formula, case, functional, remark, result
gaseous SiMe2I, name: iododimethylsilicon, CCSD(T)//ωB97X-D3(BJ), not checked against measurements, vertical ionization potential 7.59 eV; adiabatic ionisation potential (AIP) 6.64 eV; electron affinity at the fixed neutral geometry 1.03 eV; adiabatic electron affinity 1.86 eV; anion vertical electron detachment energy (VEDE) 2.47 eV
gaseous WO, name: tungsten monoxide, PBE0-D3(BJ)//ωB97X-D3(BJ), not checked against measurements; a ground state's spin is unsure, vertical ionization potential 7.76 eV; adiabatic ionisation potential (AIP) 7.74 eV